According to DFT (r2SCAN), Al3Ni2 [P-3m1, #164] (D5₁₃ structure, uniaxial tension along [2-1-10], all other stress components relaxed) has a separation of the nickel–aluminum neighbours most extended by the load at 12.5% applied tensile strain of 2.706 Å and a separation of the nickel–aluminum neighbours most extended by the load at 15% applied tensile strain of 2.749 Å.

At the DFT (r2SCAN) level, NiAl [Pm-3m] (under a constant hydrostatic tension of 2 GPa, in shear on (110) along [001], other stresses relaxed, stress and strain counted from the hydrostatic state) shows a Ni-Al bond length (most elongated bond of this type) under a shear strain of 17.5% of 2.755 Å.